DFT results

With hybrid DFT (HSE06), we obtain for TiGeTe₆ (C2/m) a calculated least direct gap of 0.76 eV, a calculated band gap with spin-orbit coupling of 0.48 eV and a calculated least direct gap with spin-orbit coupling of 0.62 eV.
Calculations on the 189Os Mössbauer spectrum of FeOsTe₄ (P2/m) with DFT (r2SCAN) yield an isomer shift against a source of ¹⁸⁹Ir (Os) of 0.89 mm/s.